DFT results

At the r2SCAN on HSE06 geometries level, O-site F adjacent to interstitial H in alpha-quartz silicon(IV) oxide (space group P3₂21, trigonal) (q = -1, S = 1/2, approximately C1 symmetry) (remark: this charge is never the stable one) shows a total spin population on the F atoms of 0.04 electrons, a total spin population on the H atoms of 0.23 electrons, a total spin population on the O atoms of 0.21 electrons and a total spin population on the Si atoms of 0.52 electrons.

At the hybrid DFT (HSE06) level, interstitial F in indium gallium zinc oxide (InGaZnO₄) (space group P2/m, monoclinic) (Ga/Zn order: rows, defect charge: +2, electron spin S: 3/2, approx. point group: Cs) shows a total spin population on the F atoms of 0.04 electrons, a total spin population on the Ga atoms of -0.05 electrons, a total spin population on the In atoms of -0.01 electrons, a total spin population on the O atoms of 2.99 electrons and a total spin population on the Zn atoms of 0.03 electrons.

According to PBEsol on HSE06 geometries, O-site F in monoclinic hafnium dioxide (space group P2₁/c, monoclinic) (defect charge 0, S = 1/2, O position (3 × Hf, d_avg = 2.08 Å), ~C1 point symmetry) has a total spin population on the F atoms of 0.01 electrons, a total spin population on the Hf atoms of 0.63 electrons and a total spin population on the O atoms of 0.36 electrons.

According to r2SCAN on HSE06 geometries, F on O's site next to interstitial H in monoclinic ZrO2 (space group P21/c) (charge +1, spin 1/2, on the O site with 3 Zr at a mean 2.09 Å, about C1 symmetry) (remark: this charge is never the stable one) has a total spin population on the F atoms of 0.01 electrons, a total spin population on the H atoms of 0.01 electrons, a total spin population on the O atoms of 0.31 electrons and a total spin population on the Zr atoms of 0.67 electrons.